Calculated properties

CaSrSi (F-43m) by PET-MAD-S 1.6+D3(BJ) (machine-learned potential) => shear modulus (Hill average) 23.73 GPa, Young's modulus (Hill average) 58.59 GPa, elastic constant C11 85.06 GPa, elastic constant C12 12.68 GPa, elastic constant C44 17.77 GPa, Poisson's ratio (Hill average) 0.235